First-principles data

1. trigonal Mg₂Y₃In (No. 164): PBEsol lowest optical phonon at the zone centre (negative if imaginary) 74.68 cm⁻¹, resistivity from phonons at 300 K (in the basal plane) 55.30 μΩ cm, resistivity from phonons at 300 K (along c) 59.14 μΩ cm, electron-phonon coupling constant λ 0.306, electrons' mean free path at 300 K 3.804 nm
2. tetragonal LaCuZnGa₂ (No. 119): OFR2 computed band gap 0.00 eV
3. Ca2SCl2 (P-3m1): vdW-DF3-opt2 energy of formation -2.53 eV per atom
4. tetragonal AuPd₂In (No. 123): PET-OMAD-S (machine-learned potential) energy of formation -0.45 eV per atom
5. hexagonal CsY₂TlSe₄ (No. 187): PBEsol mean electron mass 0.63 electron masses
6. tetragonal Sr₄SbTe₂Cl (No. 139), biaxially strained by +2.4% in the (100) plane: SevenNet-0+D3(BJ) (machine-learned potential) volume 36.7 Å³ per atom
7. monoclinic Sn₆S₃SeTe₂ (No. 12): AK13 computed smallest direct gap 0.215 eV
8. Be2AuGaSe4 (I-42m): MACE-MPA-0+D3(BJ) (machine-learned potential) volume 20.3 Å³ per atom
9. trigonal NaLiCdO₂ (No. 156), biaxially strained by +3% in the (112̄0) plane: HSE06 computed band gap 2.29 eV
10. tetragonal KAg₂SbSe₄ (No. 121), biaxially strained by +0.5% in the (100) plane: r2SCAN lattice constant c 9.058 Å, density 4.954 g/cm³, mean distance to the nearest neighbour 2.651 Å, shortest distance from K to its first shell of neighbours 3.336 Å, longest distance from K to its first shell of neighbours 3.336 Å, strain normal to the (100) plane -0.584 %
11. trigonal Cs₄Sn₃PbSb₄ (No. 156): r2SCAN hole mass (harmonic mean over directions) 0.245 m_e, highest zone-centre vibration of the computed cell 160.4 cm⁻¹, energy of mixing from CsSnSb and CsPbSb in the P3m1 structure 0.704 meV/atom
12. trigonal Ga₃Al₂BP₆ (No. 156): BEEF-vdW bulk modulus 85 GPa
13. 1T-TaSe₂, uniaxially strained by +1.6% along [112̄0]: LDA (VWN) density of states within about 0.2 eV of the Fermi level 0.560 states/eV per atom, mean Fermi velocity 4.901 10⁵ m/s
14. trigonal MgZn₂O₃ (No. 156), biaxially strained by +1% in the (0001) plane: PET-OMAD-S+D3(BJ) (machine-learned potential) mean lattice thermal conductivity at 300 K 34.34 W/(m K), lattice thermal conductivity across the c axis at 300 K 37.67 W/(m K), lattice thermal conductivity along the c axis at 300 K 27.70 W/(m K), mean lattice thermal conductivity at 300 K with a single isotope of each element 37.02 W/(m K)
15. Ag3Au (P63/mmc): r2SCAN density of states within about 0.4 eV of the Fermi level 0.268 states/eV per atom, highest zone-centre vibration of the computed cell 159.9 cm⁻¹, energy of mixing from Au and Ag in the P63/mmc structure -57.39 meV/atom
16. CsCl-type PdAl, biaxially strained by -1.2% in the (001) plane: LDA (remark: doubtful: the k-mesh, or the interpolation on it, may be too coarse) volume 13.7 Å³ per atom